First-principles data

| compound | theory | remark | result |
|---|---|---|---|
| CH3NC(CH3)NC + O → CH2NC(CH3)NC + OH reaction with all species adsorbed on Ru(0001) | harmonic transition-state theory on rev-vdW-DF2 | this method missed its lab check on barriers | log10 of the forward rate constant in s⁻¹ (200 °C, per site at unit coverages) -0.3; log10 of the forward rate constant in s⁻¹ (300 °C, per site at unit coverages) 2.0; log10 of the forward rate constant in s⁻¹ (400 °C, per site at unit coverages) 3.6; log10 of the backward rate constant in s⁻¹ (300 °C, per site at unit coverages) 4.7 |
| H atom transfer from adsorbed C2H2 to the Al-terminated θ-CuAl2(001) surface, leaving CHC* | harmonic transition-state theory on r²SCAN+rVV10//rev-vdW-DF2 | the same calculation in rev-vdW-DF2 missed its lab check on barriers | log10 of the forward rate constant in s⁻¹ (200 °C) -3.2; log10 of the forward rate constant in s⁻¹ (300 °C) -0.2; log10 of the forward rate constant in s⁻¹ (400 °C) 1.9; log10 of the reaction probability per collision from the gas (300 °C) 0.0 |